Simulation summary

Al2SnAs2 in Amm2 by r2SCAN+rVV10 => volume 24.2 Å³ per atom
Cu2ZrO5 in P21/m by r2SCAN => volume 11.1 Å³ per atom
Cs3Ag3As2 in R-3m by HSE06 => theoretical least direct gap 2.12 eV
Ni2Au2Se5 in P21/m by r2SCAN+rVV10 (remark: the magnetic order is undecided) => net moment 0.04 μB per atom
Cu2Sc3S3 in I4/mmm by r2SCAN => density 4.38 g/cm³, energy above competing phases 243 meV/atom, cohesive energy 4.94 eV/atom, states at Fermi level 0.45 per eV per atom
Mo2MnAl2B2 in Cmmm by r2SCAN => density 6.48 g/cm³, energy above competing phases 34 meV/atom, cohesive energy 5.29 eV/atom, states at Fermi level 0.30 per eV per atom
BaBe2(BO3)F3 in P6322 by HSE06 => theoretical least direct gap 8.08 eV
CoSnWO6 in Pbcn by r2SCAN+U+rVV10 (remark: the magnetic order is undecided) => largest atomic moment 2.58 μB, magnetisation 0.35 T, lead of parallel spins over the best other order 0.0 meV per magnetic atom
Mg3MoN4 in C2/m, (3 1 -1)-oriented surface by r2SCAN => surface energy 0.64 J/m²
Au2HfS3 in R-3m by r2SCAN+rVV10 => density 9.20 g/cm³, energy above competing phases 288 meV/atom, cohesive energy 4.57 eV/atom, states at Fermi level 0.42 per eV per atom
K4W2OCl10 in I4/mmm by r2SCAN+U+rVV10 => density 3.40 g/cm³, energy above competing phases -20 meV/atom
AcAlO3 in Pm-3m by HSE06 => theoretical least direct gap 5.59 eV
HfWO4 in P21/c, (100) surface by r2SCAN => surface energy 1.71 J/m²
Zn4CO in P1 by r2SCAN => volume 13.3 Å³ per atom
LiAl(CN2)2 in Pbcn by r2SCAN => bulk modulus 105 GPa
Ba4TiTa3O12 in P4/mmm by r2SCAN => density 8.14 g/cm³, energy above competing phases 14 meV/atom, cohesive energy 6.78 eV/atom, states at Fermi level 0.15 per eV per atom
CrMnIr4 in Pmmn by PBEsol (remark: the magnetic order is undecided) => largest atomic moment 2.05 μB, magnetisation 0.13 T, size of the spin polarisation at Fermi level 8 %
Ti3Fe3N in Fd-3m by r2SCAN => largest atomic moment 2.44 μB, magnetisation 0.59 T, size of the spin polarisation at Fermi level 14 %, lead of parallel spins over the best other order 114 meV per magnetic atom
MnVO3 in Cc by r2SCAN+U => density 4.88 g/cm³, energy above competing phases 68 meV/atom
Sc3RhB2 in Cm by r2SCAN => density 4.84 g/cm³, energy above competing phases 50 meV/atom, cohesive energy 5.75 eV/atom, states at Fermi level 0.42 per eV per atom
V3Fe2C2 in I4/mmm by PBEsol => volume 9.9 Å³ per atom
CaVO3F in Pnma by r2SCAN => volume 12.1 Å³ per atom
Sr2Zn2SnN4 in R-3m by r2SCAN => bulk modulus 132 GPa
Fe2Al in P-3m1 by r2SCAN+rVV10 => net moment 1.57 μB per atom